| crystal | case | theory | remark | result |
|---|---|---|---|---|
| third intermediate in the aqueous cleavage of the Ge-O bond of GeF3-OSiH3 (a cluster model of SiGe's oxide) by HCl | 3 further explicit waters, etchant at 1 mol/L, its parts already together, associative path; at this point: adduct | B3LYP-D4/C-PCM | - | Ge–O(leaving group) distance 1.976 angstrom; Ge–Cl bond distance (new bond) 2.243 angstrom; angle of the new bond relative to the bond to the leaving group 92 deg |
| the second transition state in the aqueous cleavage of the Ge-O bond of Ge(OH)3-OH by H3PO4 | 3 further explicit waters, etchant at 1 mol/L, associative path; at this point: Ge-O breaks | B3LYP-D4/C-PCM | - | Ge–O(leaving group) distance 2.669 angstrom; imag. freq. (abs. value) 61 cm-1 |
| third saddle point along the reaction path for Ge–O bond rupture by HCl in water-solvated GeF3-OGe(OH)3 (cluster model for GeO2) | 3 further explicit waters, etchant at 1 mol/L, its parts already together, associative path; at this point: H transfer | B3LYP-D4/C-PCM | - | Ge–O(leaving group) distance 1.920 angstrom; imag. freq. (abs. value) 483 cm-1 |
| second transition state for Ge–O bond cleavage in GeCl2(OH)-OGeH3 (GeO2 cluster model) by HCl in aqueous solution | 3 further explicit waters, etchant at 1 mol/L, its parts already together, associative path; at this point: H transfer | B3LYP-D4/C-PCM | - | Ge–O(leaving group) distance 1.904 angstrom; imag. freq. (abs. value) 578 cm-1 |
| third intermediate in the aqueous cleavage of the Ge-O bond of Ge(OH)2F-OGe(OH)3 (a cluster model of GeO2) by HF | 3 further explicit waters, etchant at 1 mol/L, associative path; at this point: adduct | B3LYP-D4/C-PCM | - | Ge–O(leaving group) distance 1.835 angstrom |
| fourth intermediate in the aqueous cleavage of the Ge-O bond of Ge(OH)2F-OGe(OH)3 (a cluster model of GeO2) by HF | 3 further explicit waters, etchant at 1 mol/L, associative path; at this point: adduct | B3LYP-D4/C-PCM | - | Ge–O(leaving group) distance 1.840 angstrom |
| first intermediate in the aqueous cleavage of the Ge-O bond of GeH3-OH by HF | 3 further explicit waters, etchant at 1 mol/L, associative path; at this point: adduct | B3LYP-D4/C-PCM | - | Ge–O(leaving group) distance 1.951 angstrom; Ge–F bond distance (new bond) 2.157 angstrom; angle of the new bond relative to the bond to the leaving group 173 deg |
| the sixth intermediate in the aqueous cleavage of the Ge-O bond of GeCl3-OGeH3 (a cluster model of GeO2) by H2O2 (keeping its O-O bond) | 3 further explicit waters, etchant at 1 mol/L, associative path; at this point: adduct | B3LYP-D4/C-PCM | - | Ge–O(leaving group) distance 2.007 angstrom |
| first intermediate of Ge–O bond scission in GeF3-OGe(OH)3 (GeO2 cluster model) by aqueous HF2⁻ | 3 further explicit waters, etchant at 1 mol/L, associative path; at this point: adduct | B3LYP-D4/C-PCM | - | Ge–O(leaving group) distance 1.764 angstrom |
| first intermediate in the aqueous cleavage of the Ge-O bond of Ge(OH)3-OSi(OH)3 (a cluster model of SiGe's oxide) by H3PO4 | 3 further explicit waters, etchant at 1 mol/L, associative path; at this point: adduct | B3LYP-D4/C-PCM | - | Ge–O(leaving group) distance 1.789 angstrom |
| first intermediate in the aqueous cleavage of the Ge-O bond of GeCl3-OGeH3 (a cluster model of GeO2) by water | 3 further explicit waters, in pure water, associative path; at this point: adduct | B3LYP-D4/C-PCM | - | Ge–O(leaving group) distance 1.776 angstrom |
| third transition state in the aqueous cleavage of the Ge-O bond of Ge(OH)3-OSi(OH)3 (a cluster model of SiGe's oxide) by HF with H3O⁺ | 3 further explicit waters, etchant at 1 mol/L, its parts already together, associative path; at this point: Ge-O breaks | B3LYP-D4/C-PCM | - | Ge–O(leaving group) distance 2.762 angstrom; imag. freq. (abs. value) 45 cm-1 |
| the first transition state in the aqueous cleavage of the Ge-O bond of Ge(OH)3-OGeH3 (a cluster model of GeO2) by HCl | 3 further explicit waters, etchant at 1 mol/L, its parts already together, associative path; at this point: Ge-Cl forms and H transfer | B3LYP-D4/C-PCM | - | Ge–O(leaving group) distance 1.869 angstrom; imag. freq. (abs. value) 540 cm-1; internuclear distance of the nascent Ge–Cl bond 2.459 angstrom; entering group–reaction centre–leaving group angle 180 deg |
| first transition state in the aqueous cleavage of the Ge-O bond of Ge(OH)3-OH by HCl | 3 further explicit waters, etchant at 1 mol/L, its parts already together, associative path; at this point: Ge-Cl forms | B3LYP-D4/C-PCM | - | Ge–O(leaving group) distance 1.781 angstrom; imag. freq. (abs. value) 72 cm-1; internuclear distance of the nascent Ge–Cl bond 2.773 angstrom; entering group–reaction centre–leaving group angle 82 deg |
| second transition state in the aqueous cleavage of the Ge-O bond of GeCl3-OGeH3 (a cluster model of GeO2) by acid hydrolysis with H3O⁺ | 3 further explicit waters, etchant at 1 mol/L, associative path; at this point: H transfer | B3LYP-D4/C-PCM | - | Ge–O(leaving group) distance 1.834 angstrom; imag. freq. (abs. value) 161 cm-1 |
| gaseous Ge(dmamp) | name: (1-dimethylamino-2-methyl-2-propoxo)germanium | ωB97X-D3(BJ) | - | interatomic distance d(Ge-O) 1.844 angstrom; interatomic distance d(Ge-N) 2.216 angstrom; bond angle ∠(N–Ge–O) 83 deg |
| the first intermediate in the aqueous cleavage of the Ge-O bond of GeCl(OH)2-OGeH3 (a cluster model of GeO2) by OH⁻ | 3 further explicit waters, etchant at 1 mol/L, associative path; at this point: adduct | B3LYP-D4/C-PCM | - | Ge–O(leaving group) distance 1.833 angstrom |
| intermediate in the aqueous cleavage of the Ge-O bond of Ge(OH)2F-OSiH3 (a cluster model of SiGe's oxide) by OH⁻ | 3 further explicit waters, etchant at 1 mol/L, associative path; at this point: adduct | B3LYP-D4/C-PCM | - | Ge–O(leaving group) distance 1.872 angstrom |
| the first intermediate in the aqueous cleavage of the Ge-O bond of GeCl2(OH)-OGeH3 (a cluster model of GeO2) by HF | 3 further explicit waters, etchant at 1 mol/L, associative path; at this point: adduct | B3LYP-D4/C-PCM | - | Ge–O(leaving group) distance 1.791 angstrom; Ge–F bond distance (new bond) 1.858 angstrom; angle of the new bond relative to the bond to the leaving group 90 deg |
| gaseous Ge(OH) | - | PBE0-D3(BJ) | - | interatomic distance between the central germanium atom and the oxygen atom of the ligand 1.783 angstrom; q_IAO of the central Ge 0.39 e; QTAIM charge on the central Ge 0.63 e |
| aqueous Ge(OH)2F-OGe(OH)3 | before any attack on the bond shown by the dash | B3LYP-D4/C-PCM | - | Ge–O(leaving group) distance 1.763 angstrom |
| the third transition state in the aqueous cleavage of the Ge-O bond of Ge(OH)3-OSiH3 (a cluster model of SiGe's oxide) by HF2⁻ with NH4⁺ | 3 further explicit waters, etchant at 1 mol/L, its parts already together, associative path; at this point: Ge-O breaks | B3LYP-D4/C-PCM | the vibrations don't confirm a saddle | Ge–O(leaving group) distance 2.799 angstrom; imag. freq. (abs. value) 21 cm-1 |
| second transition state for Ge–O bond cleavage in GeCl3-OGeH3 (GeO2 cluster model) by HCl in aqueous solution | 3 further explicit waters, etchant at 1 mol/L, its parts already together, associative path; at this point: H transfer | B3LYP-D4/C-PCM | - | Ge–O(leaving group) distance 1.929 angstrom; imag. freq. (abs. value) 548 cm-1 |
| second transition state in the aqueous cleavage of the Ge-O bond of Ge(OH)3-OSiH3 (a cluster model of SiGe's oxide) by HF with H3O⁺ | 3 further explicit waters, etchant at 1 mol/L, its parts already together, associative path; at this point: H transfer | B3LYP-D4/C-PCM | - | Ge–O(leaving group) distance 1.938 angstrom; imag. freq. (abs. value) 484 cm-1 |
| the second intermediate in the aqueous cleavage of the Ge-O bond of Ge(OH)3-OGe(OH)3 (a cluster model of GeO2) by H2O2 (keeping its O-O bond) | 3 further explicit waters, etchant at 1 mol/L, associative path; at this point: adduct | B3LYP-D4/C-PCM | - | Ge–O(leaving group) distance 2.016 angstrom |
| TS2 (Ge–O hydrolysis by H2O, GeO2 model cluster Ge(OH)3-OGe(OH)3, aqueous phase) | 3 further explicit waters, in pure water, associative path; at this point: H transfer | B3LYP-D4/C-PCM | - | Ge–O(leaving group) distance 1.895 angstrom; imag. freq. (abs. value) 424 cm-1 |
| second intermediate in the aqueous cleavage of the Ge-O bond of Ge(OH)2F-OGe(OH)3 (a cluster model of GeO2) by acid hydrolysis with H3O⁺ | 3 further explicit waters, etchant at 1 mol/L, associative path; at this point: adduct | B3LYP-D4/C-PCM | - | Ge–O(leaving group) distance 1.921 angstrom |
| gaseous Ge(O)Me | name: methyloxogermanium | ωB97X-D3(BJ) | - | interatomic distance d(Ge-O) 1.647 angstrom; interatomic distance d(Ge-C) 2.000 angstrom; bond angle ∠(C–Ge–O) 115 deg |
| first intermediate in H3PO4-induced Ge–O bond rupture in water for a Ge(OH)F2–OGe(OH)3 cluster representing GeO2 | 3 further explicit waters, etchant at 1 mol/L, associative path; at this point: adduct | B3LYP-D4/C-PCM | - | Ge–O(leaving group) distance 1.783 angstrom |
| second intermediate in the aqueous cleavage of the Ge-O bond of Ge(OH)3-OSiH3 (a cluster model of SiGe's oxide) by HCl | 3 further explicit waters, etchant at 1 mol/L, its parts already together, associative path; at this point: adduct | B3LYP-D4/C-PCM | - | Ge–O(leaving group) distance 2.029 angstrom; Ge–Cl bond distance (new bond) 2.296 angstrom; angle of the new bond relative to the bond to the leaving group 179 deg |
| first intermediate in the aqueous cleavage of the Ge-O bond of Ge(OH)3-OSiH3 (a cluster model of SiGe's oxide) by acetic acid | 3 further explicit waters, etchant at 1 mol/L, associative path; at this point: adduct | B3LYP-D4/C-PCM | - | Ge–O(leaving group) distance 1.792 angstrom |
| second transition state in the aqueous cleavage of the Ge-O bond of Ge(GeH3)3-OH (a cluster model of germanium) by HF with H3O⁺ | 3 further explicit waters, etchant at 1 mol/L, its parts already together, associative path; at this point: Ge-O breaks and H transfer | B3LYP-D4/C-PCM | - | Ge–O(leaving group) distance 2.507 angstrom; imag. freq. (abs. value) 239 cm-1 |